Simulation summary

1L-NbOBr2 in the NbOI2-type phase, biaxial strain ε = +4%, relaxation started from a polar configuration
functional: r2SCAN+rVV10
remark: this method missed its lab check
polar displacement of the metals along the metal-oxygen chain axis: 0.235 Å

1L-NbOCl2 in the NbOI2-type phase, at -2% strain along the halogen-bridged axis with the other axis held, relaxed from a polar start
functional: DFT-PBEsol
remark: the same calculation in r2SCAN+rVV10 missed its lab check
polar displacement of the metals along the metal-oxygen chain axis: 0.117 Å